| formula | space group | functional | remark | mixing energy relative to Zr and Ti in the P63/mmc structure [meV per atom] |
|---|---|---|---|---|
| ZrTi | C2/m | EAM (force field) | - | -100.8 |
| Zr3Ti | Imm2 | WC | doubtful: it includes the strain energy of another functional's geometry | 42.82 |